Simulation summary

Q: What does HSE06 ΔSCF on r2SCAN+rVV10 geometries give for a surface Al atom (bonded to 4 O; 3.0 Å below the surface's top heavy atom; one of 4 alike) of amorphous Al2O3 bearing 7.2 OH groups per square nanometer (remark: one small patch, and a learned potential made the glass; the surface is metastable, as it has a lower form; its calibration, in a metal, may not carry over)?
A: The core-level Al 2p3/2 binding energy (from the vacuum level, calibrated to one measured line) is 79.28 eV.